Calculated properties

- La$_3$Pt$_2$Zn$_2$Si$_4$ (Immm): r²SCAN main component V$_{zz}$ of the EFG tensor at Zn -3.77 ×10²¹ V/m², electric field gradient asymmetry η at the zinc nucleus 0.02, abs(C$_Q$) for Zn 11.1 MHz, highest pure quadrupole resonance frequency of zinc 3.33 MHz
- ScTiNb (P4/nmm): r²SCAN atomic volume 20.3 Å³/atom
- RbFeS2 (C2/c): r²SCAN+rVV10 net magnetic moment μ 0.00 μB/atom
- Pb2PaBr8 (C2/m): HSE06 theoretical electronic band gap 2.99 eV